Calculated properties

[EAM (force field)] L12 ZrPt3 in Pm-3m, cubic, under biaxial strain of -0.75% in the (001) plane (remark: without LO-TO splitting): highest phonon wavenumber at q = 0 (without LO–TO splitting) = 179 cm^-1
[PET-OMat-S (machine-learned potential)] MoAgZn2 in P4/mmm: min. optical phonon freq. at Γ (imag. as negative) = 75.34 cm^-1
[LDA] MgZn3Se2Te2 in Cm, monoclinic: heat of formation = -0.54 eV per atom
[GGA-PBEsol] Li3TaTe4 in P-43m, cubic: static dielectric constant ε_0 = 5.2
[GGA-PBEsol] OsAlCl6 in R-3m, rhombohedral (remark: not the ground state): heat of formation = -0.93 eV per atom
[HSE06+D3] ZrTiBr8 in P2, on the lattice of HfZrBr8: min. optical phonon freq. at Γ (imag. as negative) = 20.65 cm^-1
[EAM (force field)] NiAlCu2 in I-4m2, tetragonal (remark: without LO-TO splitting): highest phonon wavenumber at q = 0 (without LO–TO splitting) = 303 cm^-1
[r²SCAN] TiCo4Cu3 in I4/mmm (remark: doubtful): second-order elastic constant C13 = 126.9 GPa, second-order elastic constant C33 = 230.3 GPa, second-order elastic constant C44 = 112.8 GPa, maximum spin magnetic moment on a single atom = 1.705 μ_B, isotropic Poisson ratio (VRH) = 0.313, longitudinal sound speed in the polycrystalline material = 5.670 km/s
[TM] Cs2KAt3 in P-3m1: hole effective mass (harmonic mean over directions) = 0.985 mₑ
[TM] Al2Ga2SnAs2Se in C2, monoclinic (remark: doubtful): hole effective mass (harmonic mean over directions) = 0.466 mₑ
[MACE-MPA-0 (machine-learned potential)] GeSiC in P3m1, -2% uniaxial strain along [0001] (remark: without LO-TO splitting): highest phonon wavenumber at q = 0 (without LO–TO splitting) = 661 cm^-1
[vdW-DF3-opt1] SrS2O6 in R3: calculated bandgap energy = 5.32 eV